First-principles data

Within PBE, ordered Sn0.1Si0.4Ge0.5 [No. 8] (remark: without LO-TO splitting) is found to have a highest optical phonon frequency at Γ of 388 1/cm. Within r²SCAN+rVV10, Sc2Ge2Te5 [No. 164] is found to have a calculated band gap of 0.71 eV.